DFT results

Calculations on Pb5Ge4Si3 (P3m1) with GGA-PBEsol yield an average DOS within approximately ±0.4 eV of the Fermi level of 0.322 states/eV per atom. Calculations on Ta2CrCo (I4/mmm) with GGA-PBEsol yield an average DOS within approximately ±0.4 eV of the Fermi level of 0.748 states/eV per atom, a spin polarization around the Fermi energy of 22.91 % and a maximum local spin moment of 0.941 Bohr magnetons. Calculations on BaSrCa2Ni4Si4 (I4mm) with OFR2 yield an average DOS within approximately ±0.4 eV of the Fermi level of 0.687 states/eV per atom and an enthalpy of mixing ΔH_mix from the P4mm end members BaCaNi2Si2 and SrCaNi2Si2 of -0.200 meV/atom. With HISS, we obtain for Mn2Fe2N (P4/mmm) an average DOS within approximately ±0.4 eV of the Fermi level of 0.213 states/eV per atom, a spin polarization around the Fermi energy of -62.17 % and a maximum local spin moment of 3.723 Bohr magnetons. With LDA, we obtain for LaLuScAg3 (I4/mmm) an average DOS within approximately ±0.4 eV of the Fermi level of 0.949 states/eV per atom. Calculations on W2RuAl3 (P63/mmc) with HSE12s+SOC yield an average DOS within approximately ±0.4 eV of the Fermi level of 0.378 states/eV per atom. With GGA-PBEsol, we obtain for NiTaO4 (I-4m2) an average DOS within approximately ±0.4 eV of the Fermi level of 0.281 states/eV per atom and a frequency of the highest optical mode at Γ in the computed cell of 884.3 cm⁻¹. With LDA, we obtain for Y6AlGaSe4 (C2/m) an average DOS within approximately ±0.4 eV of the Fermi level of 0.300 states/eV per atom. With rSCAN, we obtain for GeAs2 (Pa-3) an average DOS within approximately ±0.4 eV of the Fermi level of 0.341 states/eV per atom. Calculations on ordered Cd0.75Hg0.25TlCl (I-42m) ((001)-plane biaxial strain: +2.4%) with GGA-PBEsol (remark: doubtful) yield an average DOS within approximately ±0.4 eV of the Fermi level of 0.093 states/eV per atom. With AM05, we obtain for Pd2ZnAl (Fm-3m) an average DOS within approximately ±0.4 eV of the Fermi level of 0.363 states/eV per atom. Calculations on Ir2PdIn3 (P4/mmm) with GGA-PBEsol yield an average DOS within approximately ±0.4 eV of the Fermi level of 0.288 states/eV per atom and a frequency of the highest optical mode at Γ in the computed cell of 194.3 cm⁻¹. With r²SCAN+SOC, we obtain for Cu2PbSTeSe (P21) an average DOS within approximately ±0.4 eV of the Fermi level of 0.657 states/eV per atom. Calculations on Hf2ZrZn3Al6 (C2/m) with HLE17 yield an average DOS within approximately ±0.4 eV of the Fermi level of 0.273 states/eV per atom. With HSE12s, we obtain for InNiCu2Sn8 (I4/mmm) an average DOS within approximately ±0.4 eV of the Fermi level of 0.409 states/eV per atom. Calculations on Ni5Ge (P-1) with GGA-PBEsol yield an average DOS within approximately ±0.4 eV of the Fermi level of 1.367 states/eV per atom, a spin polarization around the Fermi energy of -12.45 %, a frequency of the highest optical mode at Γ in the computed cell of 297.9 cm⁻¹ and a maximum local spin moment of 0.169 Bohr magnetons. Calculations on YCuAg3Zn2 (Fmm2) with r²SCAN+rVV10 yield an average DOS within approximately ±0.4 eV of the Fermi level of 0.410 states/eV per atom and an enthalpy of mixing ΔH_mix from the I4/mmm end members YCu4Zn2 and YAg4Zn2 of 17.07 meV/atom. With GGA-PBEsol, we obtain for CaAg2Sn2 (Fmmm) an average DOS within approximately ±0.4 eV of the Fermi level of 0.360 states/eV per atom and a frequency of the highest optical mode at Γ in the computed cell of 202.5 cm⁻¹. With HISS, we obtain for TiRu2RhAl2 (P2/m) an average DOS within approximately ±0.4 eV of the Fermi level of 0.234 states/eV per atom. Calculations on CuHg3Al8 (Pm-3m) with HSE06 (remark: doubtful) yield an average DOS within approximately ±0.4 eV of the Fermi level of 0.216 states/eV per atom and an enthalpy of mixing ΔH_mix from the Fm-3m end members HgAl2 and CuAl2 of -6.142 meV/atom. Calculations on La2Y2BiSb (Imma) with r²SCAN yield an average DOS within approximately ±0.4 eV of the Fermi level of 0.895 states/eV per atom, a frequency of the highest optical mode at Γ in the computed cell of 178.9 cm⁻¹ and an enthalpy of mixing ΔH_mix from the P4/nmm end members LaYBi and LaYSb of 2.004 meV/atom. Calculations on TaSbO (P21/c) with r²SCAN yield an average DOS within approximately ±0.4 eV of the Fermi level of 0.374 states/eV per atom. Calculations on TaSn (Cmmm) with r²SCAN yield an average DOS within approximately ±0.4 eV of the Fermi level of 0.489 states/eV per atom and a frequency of the highest optical mode at Γ in the computed cell of 209.5 cm⁻¹. Calculations on In4Al2N5As (P3m1) with GGA-PBEsol yield an average DOS within approximately ±0.4 eV of the Fermi level of 0.063 states/eV per atom.